We ran optB88-vdW//rev-vdW-DF2 on Ru(C6H6)(chd) adsorbed on Al-terminated RuAl(100) precovered with 22.3 Ru per nm² (1.61 nm² cell, chd: 1,3-cyclohexadiene) (remark: the same calculation in rev-vdW-DF2 missed its lab check on clean surfaces; the surface itself rearranges; an adsorbate's ring lies on the surface, and has nearly left its metal; it may split as it lands; the search may have missed a lower arrangement of the layer) and found that its surface binding energy of the adsorbate, Eb (negative if bound) is -6.64 eV.
When HCHO adsorbed on Rh(111) precovered with 1.9 acac per nm² (1.57 nm² cell, acac: acetylacetonate) is calculated with RPBE//rev-vdW-DF2 (remark: the same calculation in rev-vdW-DF2 missed its lab check on clean surfaces), the surface binding energy of the adsorbate, Eb (negative if bound) is -0.21 eV.
We ran RPBE//rev-vdW-DF2 on MoOCl4* on Si-terminated tetragonal MoSi2(112) with I* preadsorbed at 5.6 nm⁻² (in-plane cell area 1.24 nm²) (remark: the same calculation in rev-vdW-DF2 missed its lab check on clean surfaces; the surface itself rearranges; the layer rearranges into a higher form than its reference, and a lower one may exist; the search may have missed a lower arrangement of the layer) and found that its surface binding energy of the adsorbate, Eb (negative if bound) is 0.75 eV.
When WF6 adsorbed on Pt(111), with a quarter layer of O in fcc hollows (2×2) (coverage 0.94 per nm², intact) is calculated with vdW-DF2 (remark: not checked against measurements), the adsorption energy, negative when adsorption is favourable is -0.32 eV.
When AlI* on Al/Ir-terminated IrAl(110) precovered with 7.8 Cl*/nm² (in-plane cell area 1.02 nm²) is calculated with RPBE//rev-vdW-DF2 (remark: the same calculation in rev-vdW-DF2 missed its lab check on clean surfaces; the layer rearranges into a higher form than its reference, and a lower one may exist), the surface binding energy of the adsorbate, Eb (negative if bound) is -2.51 eV and the change in E_ads with respect to the pristine surface (positive = less strongly bound) is 0.49 eV.
When SiHCl3* on Mo3Si(110) (Si-terminated) with 11.8 N per nm² pre-adsorbed (in-plane cell area 1.35 nm²) is calculated with rev-vdW-DF2 (remark: this method missed its lab check on clean surfaces; the surface itself rearranges; the layer rearranges into a lower form than its reference; may include a further rebuilding of the surface), the surface binding energy of the adsorbate, Eb (negative if bound) is -0.47 eV.
When CpH on Al-terminated Ni2Al3(10-11) is calculated with RPBE//rev-vdW-DF2 (remark: the same calculation in rev-vdW-DF2 missed its lab check), the surface binding energy of the adsorbate, Eb (negative if bound) is -1.03 eV and the ΔE_form (ref. CH4(g) and H2(g)) is 5.47 eV.
We ran ωB97M-V//r2SCAN+rVV10 on ZrCl4 adsorbed on α-cristobalite SiO2(101) with 4.9 OCH3 per nm² (molecularly adsorbed at 0.61 per nm²) (remark: not checked against measurements; distant slab atoms move, so it may depend on the cell's size) and found that its adsorption energy, negative when adsorption is favourable is -1.21 eV.
We ran ωB97M-V//r2SCAN+rVV10 on ZnEt2 adsorbed on β-Si3N4(10-10) with 4.5 NH2 and 4.5 NH per nm² (molecularly adsorbed at 0.76 per nm²) (remark: not checked against measurements) and found that its adsorption energy, negative when adsorption is favourable is -1.15 eV.
When trimethyl gallium adsorbed on the bare (100) facet of NiO (molecularly adsorbed at 0.73 per nm²) is calculated with RPBE-D3//r2SCAN+rVV10 (remark: not checked against measurements; no Hubbard U), the adsorption energy, negative when adsorption is favourable is -1.28 eV.
We ran RPBE//rev-vdW-DF2 on Si2H6 adsorbed on Co/Si-terminated CoSi(100) precovered with 0.6 iPr-dad per nm² (1.56 nm² cell, iPr-dad: 1,4-diisopropyl-1,4-diazabutadiene) (remark: the same calculation in rev-vdW-DF2 missed its lab check on clean surfaces; it may split as it lands) and found that its surface binding energy of the adsorbate, Eb (negative if bound) is -1.28 eV.
When NbBr5 adsorbed on Si-terminated NbSi2(10-12) precovered with 6.5 CH3 per nm² (1.53 nm² cell) is calculated with rev-vdW-DF2 (remark: this method missed its lab check on clean surfaces; the surface itself rearranges; includes a transfer of charge that depends on the cell, and is probably overstated; it may split as it lands; may include a further rebuilding of the surface), the surface binding energy of the adsorbate, Eb (negative if bound) is -1.02 eV.
When SiF4 adsorbed on the clean La2O3(0001) surface of the hexagonal phase (molecularly adsorbed at 0.83 per nm²) is calculated with ωB97M-V//r2SCAN+rVV10 (remark: not checked against measurements), the adsorption energy, negative when adsorption is favourable is -1.98 eV.
When SiCl4 adsorbed on Si-terminated NiSi2(111) precovered with 13.0 Si per nm² (1.15 nm² cell) is calculated with RPBE//rev-vdW-DF2 (remark: the same calculation in rev-vdW-DF2 missed its lab check on clean surfaces), the surface binding energy of the adsorbate, Eb (negative if bound) is 0.24 eV and the change in E_ads with respect to the pristine surface (positive = less strongly bound) is 0.01 eV.
We ran rev-vdW-DF2//r2SCAN+rVV10 on SiMe3(NHSiMe3) adsorbed on amorphous HfO2 with 6.7 F per nm² (coverage 0.84 per nm², intact) (remark: not checked against measurements; one small patch, and a learned potential made the glass; the surface is metastable, as it has a lower form) and found that its adsorption energy, negative when adsorption is favourable is -1.27 eV.
When TiF4 on Si-terminated C54 TiSi2(111) with a preadsorbed chlorine density of 10.3 × 10¹⁴ atoms/cm² (in-plane cell area 1.36 nm²) is calculated with rev-vdW-DF2 (remark: this method missed its lab check on clean surfaces; the surface itself rearranges; the layer rearranges into a lower form than its reference; may include a further rebuilding of the surface), the surface binding energy of the adsorbate, Eb (negative if bound) is -0.31 eV and the change in E_ads with respect to the pristine surface (positive = less strongly bound) is -0.09 eV.